DFT results

r²SCAN run on tetragonal C1 Fe2 Ga2 La1 in P4/mmm, #123 finished: electric field gradient Vzz at Ga = 2.31 ×10²¹ V/m², EFG asymmetry parameter η at the Ga site = 0.00, magnitude of the Ga quadrupole coupling constant = 9.53 MHz, max. NQR freq. (Ga) = 4.77 MHz, electric field gradient Vzz at C = 2.00 ×10²¹ V/m², EFG asymmetry parameter η at the C site = 0.00
r²SCAN run on tetragonal As3 Ca2 Mn1 Rh4 in P4̄m2, #115 finished: nearest-neighbour bond length d(Rh–As) = 2.39 Å, nearest-neighbour bond length d(Mn–Rh) = 2.48 Å, nearest-neighbour bond length d(Ca–As) = 3.15 Å
r2SCAN+rVV10 run on monoclinic Ag1 Ge2 Sn1 Te4 in P2/m, #10 finished: elastic stiffness constant C11 = 89.3 GPa, elastic stiffness constant C12 = 34.6 GPa, elastic stiffness constant C13 = 46.2 GPa, elastic stiffness constant C22 = 90.4 GPa, elastic stiffness constant C23 = 45.7 GPa, elastic stiffness constant C33 = 77.6 GPa
r²SCAN run on Sr2Cu3InSn4 in P-4m2 finished: abs. cross section per particle volume (small sphere in water, 400–700 nm) = 13 μm²/μm³, abs. cross section per particle volume (small sphere in water, 700–1350 nm) = 6.6 μm²/μm³
r2SCAN+rVV10 shifted to the HSE06 gap run on monoclinic Bi1 Br6 Ce1 in C2/m, #12 finished: threshold energy for direct absorption of 1 per micrometer = 5.67 eV, calculated absorption onset energy minus bandgap = 1.80 eV, threshold energy for direct absorption of 10 per micrometer = 6.32 eV, linear absorption coefficient (direct transitions, 589 nm) = 0.00 per μm, theoretical maximum power conversion efficiency of a 0.5 μm thick solar cell from direct absorption = 0.0 %
r²SCAN run on Sc4CoCu3 in P4/mmm (remark: metallic, and in good metals electrons carry most of the heat) finished: B/G = 2.05, longitudinal wave speed cL = 5.45 km/s, transverse sound velocity = 2.96 km/s, vm = 3.30 km/s, ΘD = 385 K, amorphous limit of the lattice thermal conductivity = 0.97 W/mK
r2SCAN+rVV10 shifted to the HSE06 gap run on orthorhombic niobium oxide trifluoride (NbOF₃) in Cmcm, #63 finished: long-wavelength refractive index = 1.85, high-frequency dielectric constant ε∞ = 3.43, refractive index at 589 nm = 1.90, optical anisotropy Δn in the long-wavelength limit = 0.139, birefringence at 589 nm = 0.178, Vd = 25
r²SCAN run on monoclinic Ge2 Nb2 Ni1 in C2/m, #12 finished: average volume per atom = 15.1 Å^3/atom